DFT results

Task: estimate the PBEsol on HSE06 geometries result for Co on Ga's site in InGaZnO4 [P2/m] (Ga and Zn ordered in rows, charge 0, spin 2, about Cs symmetry, nucleus: In with 6 O at 2.16 to 2.24 Å, 3.66 Å from the atom with the most spin) (remark: the isotropic part lacks core polarization).
Answer: ¹¹⁵In isotropic hyperfine constant -0.28 MHz and ¹¹⁵In anisotropic HF coupling A_aniso (A∥ = A_iso + 2A_aniso) 0.49 MHz